First-principles data

PtSnS₂Se₂ (C2/m, No. 12), 2D sheet, 1 layer / r2SCAN+rVV10+SOC / electron affinity (EA): 4.78 eV
marcasite-type OsP2 (Pnnm), (010) surface, 8.8 Å film / DFT-LDA / electron affinity (EA): 5.35 eV